DFT results

ThNCl (space group P4/nmm) | vdW-DF-cx | mass per unit volume: 8.22 g cm⁻³ | energy above the lowest-energy combination of other phases: -296 meV atom⁻¹